AlEt3 adsorbed on Si(100)-(2×1), with one Cl on each dimer atom, coverage 0.85 per nm², reacted: split into AlC4H10Cl (with Cl from the surface, unbound) and C2H5 (on Si), 1 Al-C bond opened
functional: ωB97M-V//r²SCAN+rVV10
remark: not checked against measurements; counts from the monomer, though the vapour can be largely dimers; other products may be lower
reactive adsorption energy relative to the gas-phase molecule (negative = exothermic): -1.81 eV

adsorbed ClF3 on TMS-capped α-cristobalite SiO2(101), 2.4 O-TMS/nm² and 2.4 OH/nm², coverage 0.61 per nm², reacted: split into CH3Cl (with CH3 from the surface, unbound), CH3F (with CH3 from the surface, unbound) and 2 × F (on Si), 3 Cl-F bonds opened
functional: rev-vdW-DF2//r²SCAN+rVV10
remark: not checked against measurements; one of several forms of this termination; other products may be lower
reactive adsorption energy relative to the gas-phase molecule (negative = exothermic): -8.67 eV